Computed values

[DFT (LDA)] NaCl-type lutetium bismuthide(001) surface, 18.4 Å thin film: DOS within ~0.2 eV of EF = 0.145 states/eV per atom